{"compound": "gas-phase reaction Cr(CO)5(N2) → Cr(CO)5 + N2", "method": "a collision-limit estimate on CCSD(T)//PBE0-D3(BJ)", "remark": "not checked against measurements", "log10 of the upper-bound first-order rate constant (s⁻¹) in the high-pressure limit at 200 °C": 7.6, "log10 of the upper-bound first-order rate constant (s⁻¹) in the high-pressure limit at 300 °C": 9.3, "log10 of the upper-bound first-order rate constant (s⁻¹) in the high-pressure limit at 400 °C": 10.6}
{"compound": "Ni(CH2CHCH2)* → Ni(CH2CCH2)* + H* on the Si-terminated NiSi2(111) surface", "method": "rev-vdW-DF2", "remark": "this method missed its lab check; the barrier may be too low, as DFT didn't follow the whole path", "activation barrier relative to the adsorbed reactant [eV]": 1.73}
{"compound": "monoclinic HfO2", "space_group": "P2_1/c, No. 14", "system": "substitutional Te on the O site, oxygen site having 4 hafnium neighbours, mean distance 2.20 Å, excess of spin-up over spin-down worth 0 μB at charge +4 and 1 μB at charge +3", "method": "HSE", "remark": "it has rearranged away from the named sites; one charge is never the lowest (negative U); an unsure charge correction; the host also self-traps holes; such values missed their lab check", "spectral width of the emission at T = 0 K (h⁺ capture, initial q = +3) [eV]": 0.54}
{"compound": "low-density non-crystalline InGaZnO4 (mass density 5.24 g/cm³)", "system": "H atom (neighbours Zn at 1.79 Å (which has 3 O), In at 1.86 Å (5 O); nearest O at 2.60 and 2.64 Å) at interstitial H (charge -1; as H on metal; nearest metals Zn at 1.8 Å, In at 1.9 Å, In at 2.8 Å, Ga at 2.8 Å and In at 3.1 Å)", "method": "HSE06 on r²SCAN geometries", "remark": "such values missed their lab check, which had only other elements; a learned potential made the glass; usually not the lowest form at this charge", "electric quadrupole coupling constant C_Q of the ²H nucleus [MHz]": 0.055, "asymmetry parameter of the nuclear quadrupole interaction": 0.20}
{"compound": "Langmuir–Hinshelwood step Cl* + NH3* → NH2* + HCl* over silicon-terminated C49-TiSi2(021) (a < c < b cell)", "method": "RPBE//rev-vdW-DF2", "activation energy relative to the separately adsorbed reactants [eV]": 0.91}
{"compound": "Co", "space_group": "P6_3/mmc, No. 194", "system": "B–vacancy complex, FM", "method": "r²SCAN on rescaled RPBE geometries", "remark": "not checked against measurements; this functional tends to overestimate metals' moments", "log₁₀ cv for 50% B trapping at 100 °C (cv in vacancies per host atom)": -26.5, "log₁₀ cv for 50% B trapping at 400 °C (cv in vacancies per host atom)": -15.5, "log₁₀ cv for 50% B trapping at 800 °C (cv in vacancies per host atom)": -10.5}
{"compound": "As2Se3", "space_group": "C2/m", "system": "Hf on As's site, on the 4i site with 6 Se neighbours at a mean 2.68 Å", "method": "HSE", "remark": "spin-orbit coupling matters here, and is left out; less sure for a partly filled d or f shell; this method missed its lab check", "(+/−) charge transition level above the VBM [eV]": 0.82, "(+/−) charge transition level below the CBM [eV]": 0.20}
{"compound": "the gas-phase dissociative electron attachment e⁻ + AlH(SiH3) → AlH⁻ + SiH3", "method": "CCSD(T)//ωB97X-D3(BJ)", "remark": "not checked against measurements", "thermochemical reaction threshold ΔE(0 K) [eV]": 1.29}
{"compound": "Ia-3 In2O3 containing 1.9×10²¹ Hf atoms/cm³ in place of 6.25% of the In atoms", "system": "periodic array of neutral dopants, site beside 6 O, at the undoped r2SCAN lattice, site symmetry 2", "method": "r²SCAN", "remark": "not checked against measurements; another form is close in energy, and other methods may prefer it", "average Hf nearest-neighbor distance [angstrom]": 2.098, "minimum nearest-neighbour distance of Hf [angstrom]": 2.049, "maximum nearest-neighbour distance of Hf [angstrom]": 2.174, "displacement of the Hf atom from its ideal lattice site [angstrom]": 0.00, "⟨dNN⟩ of the replaced atom in the pure host [angstrom]": 2.189, "mean stress-free linear lattice strain [%]": 0.199}
{"compound": "am-SiO2 with a surface OH concentration of 4.1 per nm²", "system": "Cl atom (in BCl; bonded to B) of the adsorbed product of the step O-H* + O-BCl2* → (O)2BCl* + HCl (earlier: BCl3 binds at O-H and loses Cl as HCl), surface concentration Γ = 0.69 nm⁻²", "method": "HSE06 ΔSCF on r²SCAN+rVV10 geometries", "remark": "its lab check passed, but had no case like this; one small patch, and a learned potential made the glass; the surface is metastable, as it has a lower form; the product may have lower forms", "Cl 2p3/2 core-electron binding energy (CEBE) from the adsorbate-free substrate's vacuum level on a scale anchored to one measured line [eV]": 205.82}
{"compound": "intermetallic OsAl", "space_group": "Pm-3m, No. 221", "system": "bound B–vacancy pair, with the vacancy on the Al site,, B adjacent to 8 Os and 6 Al, including the cost of creating the vacancy, alpha-rhombohedral boron as B source, elemental reservoir for the removed Al", "method": "PBEsol on rescaled r²SCAN geometries", "remark": "not checked against measurements", "dissolution energy neglecting zero-point vibrations [eV]": 1.88}
{"compound": "polar o-phase (Pca21) ZrO2 (111) layer between two grounded Rh (111) contacts", "system": "single-domain film of 6 cation layers, sharp interfaces, fcc Rh electrodes strained to the film lattice, P relative to cubic fluorite", "method": "HSE06 band edges on the r²SCAN+rVV10 line-up", "remark": "this method missed its lab check", "φBn at the interface where P points from the electrode into the film [eV]": 2.30, "EC − EF at the interface that the polarisation points towards [eV]": 2.42, "hole barrier Φh at the interface with negative bound polarization charge [eV]": 3.22, "EF − EV at the interface that the polarisation points towards [eV]": 3.10}
{"compound": "reactant complex of the gas-phase abstraction Ir(MeCp)(chd) + OH → Ir(cyclo[CH2CHCHCHCHCH])(MeCp) + H2O", "system": "doublet; chd: 1,3-cyclohexadiene", "method": "ωB97X-D3(BJ)", "C–H distance (bond broken in the reaction) [angstrom]": 1.10, "bond order (Mayer) of the C–H bond broken on going from reactants to products": 0.91, "r_O–H (bond formed during the reaction) [angstrom]": 2.55, "Mayer bond order of the O–H bond formed in the reaction": 0.00}
{"compound": "w-ZnO(0001) capacitor (Pd(111) electrodes, shorted, V = 0)", "system": "sharp-interface monodomain model, 8 cation planes numbered from tail to head of P, Pd (fcc, Fm-3m) strained to the film's in-plane cell", "method": "r²SCAN+rVV10", "remark": "not checked against measurements", "layer-resolved out-of-plane cation–anion polar shift (cation layer 7) [angstrom]": 0.63, "layer-resolved out-of-plane cation–anion polar shift (cation layer 8) [angstrom]": 0.69}
{"compound": "interstitial fluorine in amorphous In2O3", "system": "site occupied as fluoride at defect charge -1, In cations 2.17, 2.26 and 2.55 Å from F, electron chemical potential at the CBM, ½F2 reference state", "method": "DD-PBE0", "remark": "a learned potential made the glass; not checked against measurements; one site in one model", "ΔEf (charge -1) [eV]": -3.04}
{"compound": "gaseous ZrBr3", "system": "name: zirconium tribromide", "method": "ωB97X-D3(BJ)", "harmonic normal-mode frequency no. 1 of 6 counted from the lowest [cm^-1]": 46, "harmonic normal-mode frequency no. 2 of 6 counted from the lowest [cm^-1]": 56, "harmonic normal-mode frequency no. 3 of 6 counted from the lowest [cm^-1]": 57, "harmonic normal-mode frequency no. 4 of 6 counted from the lowest [cm^-1]": 230, "harmonic normal-mode frequency no. 5 of 6 counted from the lowest [cm^-1]": 334, "harmonic normal-mode frequency no. 6 of 6 counted from the lowest [cm^-1]": 334}
{"compound": "bilayer van der Waals heterostructure of PtS2 on HfS2 with parallel AbC BcA stacking", "system": "stacking sequence read from the bottom up, capital letters denote anions, lattice-matched by strain", "method": "optB86b-vdW", "remark": "not checked against measurements; sensitive to the choice of valence shells", "energy difference ΔE from the AbC AbC configuration [meV per unit cell]": 27.76, "vertical distance between the nearest atomic planes of adjacent layers [angstrom]": 3.032}
{"compound": "Nb", "space_group": "Im-3m, No. 229", "system": "Mn_Nb at the unstable stacking fault along the 1/2[1-11] slip path on (110)", "method": "r²SCAN", "remark": "not checked against measurements", "ΔE_seg (site adjacent to the fault plane, nearest position, negative = segregation favored) [eV]": 0.041, "minimum segregation energy among sites near the fault, negative if attractive [eV]": 0.025, "Δγ per 1% of sites (dilute random solution estimate) [mJ/m²]": 5.2}
{"compound": "Cu (111), bare", "system": "reaction NMe3 → C3H8N* + H* (by C-H scission; NMe3 = trimethylamine), 0.88 nm² supercell, gas pressure 10 Pa", "method": "transition-state theory on optB88-vdW//r²SCAN+rVV10", "remark": "r2SCAN+rVV10 missed its lab check on sticking probabilities; assumes that the H is carried off", "log10(net TOF / s⁻¹) at 150 °C, without competing reactions": -1.4, "log10(net TOF / s⁻¹) at 250 °C, without competing reactions": -0.9, "log10(net TOF / s⁻¹) at 350 °C, without competing reactions": -0.6, "log10(net TOF / s⁻¹) at 450 °C, without competing reactions": -0.3}
{"compound": "amorphous Ga2O3", "system": "O atom (bonded to 3 Ga; 2.89 Å from the defect) at interstitial H (charge -1; as H on metal; nearest metals Ga at 1.6 Å, Ga at 2.8 Å, Ga at 2.9 Å, Ga at 3.0 Å and Ga at 3.2 Å)", "method": "r²SCAN", "remark": "not checked against measurements; a learned potential made the glass; usually not the lowest form at this charge; without the cell's charged background, about 0.2 eV higher per unit of positive charge; with the core hole its sign may differ", "initial-state chemical shift of the O 1s binding energy from its mean in the defect-free film [eV]": -0.15, "initial-state chemical shift of the O 1s XPS binding energy from the same atom's defect-free value [eV]": -0.37}
{"compound": "gas-phase reaction WH6 + NH3 → WH5(NH2) + H2", "method": "transition-state theory on CCSD(T)//PBE0-D3(BJ)", "remark": "not checked against measurements; the reactants first form a complex; the barrier from the reactants' complex may be much higher", "log10(k_obs/s⁻¹) under pseudo-first-order conditions, 100 Pa co-reactant, 200 °C": 3.0, "log10(k_obs/s⁻¹) under pseudo-first-order conditions, 100 Pa co-reactant, 300 °C": 3.1, "log10(k_obs/s⁻¹) under pseudo-first-order conditions, 100 Pa co-reactant, 400 °C": 3.1}
{"compound": "neutral Fe atom interacting with a neutral Zr atom in vacuum", "system": "lowest-lying state found, classical elastic scattering, repulsive part of the interaction, vs. relative kinetic energy", "method": "scalar-relativistic ωB97M-V", "remark": "not checked against measurements", "transport cross-section σtr at E = 100 eV [Å²]": 3.50, "transport cross-section σtr at E = 300 eV [Å²]": 2.31, "transport cross-section σtr at E = 1000 eV [Å²]": 1.34, "transport cross-section σtr at E = 3000 eV [Å²]": 0.698}
{"compound": "an isolated pair of neutral Ne and Si atoms", "system": "lowest electronic state found, head-on collision, by centre-of-mass energy", "method": "scalar-relativistic PBE0", "remark": "not checked against measurements", "minimum internuclear distance at a collision energy of 1000 eV [angstrom]": 0.3415, "minimum internuclear distance at a collision energy of 3000 eV [angstrom]": 0.2086}
{"compound": "W (110), bare", "system": "reaction [C2H5O]* + MoOCl4 → Cl* + [C2H5O]MoOCl3 at a full inhibitor layer of ethanol (bound by EtOH → C2H5O* + ½ H2; 6.7 per nm²), in-plane cell area 1.48 nm²", "method": "r²SCAN+rVV10", "remark": "not checked against measurements; other bonds change too", "reaction energy with the products still adsorbed, referenced to the separated reactants [eV]": -2.09, "overall reaction energy, separated reactants to separated products [eV]": -0.31}
{"compound": "oxygen interstitial defect in a-In-Ga-O, In/Ga = 2/1", "system": "at a site where it rests at charge 0 as a peroxide ion, with O bonded to Ga at 2.14 Å, In at 2.24 Å, In at 2.44 Å, and O bonded to Ga at 2.05 Å, In at 2.23 Å, In at 2.40 Å, In at 2.63 Å, Fermi level at the conduction band minimum, against ½O2", "method": "DD-PBE0", "remark": "a learned potential made the glass; not checked against measurements, and a related check on crystals missed; a single hole may be bound too weakly; one site in one model", "ΔEf (charge -1) [eV]": 0.03}
{"compound": "Σ33 (225)[1-10] symmetric tilt grain boundary in diamond-cubic Si", "method": "r²SCAN", "remark": "not checked against measurements", "work of separation [J/m2]": 2.56}
{"compound": "Al adatom on the CrB-type ZrAl(001) surface with mixed Al/Zr termination", "system": "surface reconstruction not considered", "method": "GGA-PBEsol", "remark": "not checked against measurements; uses lower magnetic states in which it wasn't relaxed; this ideal face wouldn't be stable in equilibrium", "effective energy of formation at 300 °C with respect to the bulk stoichiometric crystal [eV]": -0.19}
{"compound": "the reaction SiBr3I* → SiBr2I* + Br* on Si-terminated TaSi2(10-12)", "method": "rev-vdW-DF2", "remark": "this method missed its lab check", "activation barrier relative to the adsorbed reactant [eV]": 0.38, "apparent activation energy relative to the gas-phase reactant [eV]": -0.20}
{"compound": "non-crystalline In–Ga–Zn oxide with [In]:[Ga]:[Zn] = 5:1:3", "system": "O atom (neighbours Ga at 1.86 Å (which has 4 O), Zn at 1.97 Å (4 O), In at 2.19 Å (5 O), In at 2.35 Å (6 O); 3.06 Å from the defect) at an O vacancy holding one H (charge 0; as H on metal; the missing O was bonded to 2 In, 1 Ga and 1 Zn; nearest metals In at 2.0 Å, In at 2.0 Å, In at 2.6 Å, In at 3.3 Å and Ga at 3.5 Å)", "method": "r²SCAN", "remark": "a learned potential made the glass; the structure isn't a minimum in HSE06; it may ionize in a larger cell; this form is never the stable one in HSE06", "site-projected s spin magnetisation (PAW sphere) [electrons]": 0.005, "p spin population ρp inside the atom's PAW sphere [electrons]": 0.039}
{"compound": "bare TiN(100)", "system": "reaction [C2H3O2]* + Mo(C6H6)2 → [C2H3O2]Mo(C6H6)* + C6H6 at a full inhibitor layer of acetic acid (bound by AcOH → C2H3O2* + ½ H2; 5.6 per nm²), less one molecule per cell,, 1.78 nm² cell, gas at 10 Pa", "method": "transition-state theory on r²SCAN+rVV10", "remark": "not checked against measurements; a structure isn't fully relaxed; from a constrained structure, not a true saddle; its electronic state is in doubt; with estimated vibrations", "log10(net TOF / s⁻¹) at 150 °C, without competing reactions": -30.8, "log10(net TOF / s⁻¹) at 250 °C, without competing reactions": -24.8, "log10(net TOF / s⁻¹) at 350 °C, without competing reactions": -20.8}
{"compound": "non-crystalline In–Ga–Zn oxide with [In]:[Ga]:[Zn] = 2:3:1", "system": "O atom (bonded to 1 In and 2 Ga; 2.98 Å from the defect) at an O vacancy holding one H (charge -1; as H on metal; the missing O was bonded to 1 In and 2 Ga; nearest metals Ga at 1.6 Å, Ga at 2.2 Å, In at 2.5 Å, Ga at 2.7 Å and Ga at 3.5 Å)", "method": "r²SCAN", "remark": "such values missed their lab check; a learned potential made the glass; it may ionize in a larger cell; metals trap two of the electrons, and in HSE06 such forms are almost never as stable as charge +1", "¹⁷O quadrupole coupling constant (C_Q) [MHz]": 4.95, "asymmetry parameter of the nuclear quadrupole interaction": 0.81}
{"compound": "[Hf(CH4N2O)(OH)4(H2O)] dissolved in water", "system": "octahedral, singlet, ligand bound by 1 carbonyl O; ligand, in any protonation state: urea", "method": "B3LYP-D4/C-PCM with 12 explicit outer waters", "mean bond length from Hf to the ligand's carbonyl O [Å]": 2.232, "average Hf–O distance to the hydroxo ligands [angstrom]": 2.055, "average Hf–OH₂ bond length [angstrom]": 2.341, "number of hydrogen bonds donated to outer-sphere water molecules": 7, "total number of HBs accepted from the outer solvating waters": 6}